First-principles data

At the LDA level, the (10-10) Ni<sub>3</sub>V surface (space group P6<sub>3</sub>/mmc) (8.5 Å thick film) shows an E<sub>vac</sub> − E<sub>F</sub> of 5.1 eV.